Computed values

Formula & Symmetry & System & Theory & Result \\
\hline
Rb2TlBaLa4Ta5O21 & C2/m & - & PBEsol & density 6.77 g/cm³; energy above competing phases 66 meV/atom \\
cubic WRe₇ & #225 & - & r2SCAN & formation energy 0.10 eV/atom \\
CsZn4Ga5Te3Se9 & P1 & (010) surface & r²SCAN+rVV10 & surface energy 0.49 J/m2 \\
monoclinic InGa₃Sb₂As₂ & #4 & - & HSE06 & calculated band gap 0.82 eV \\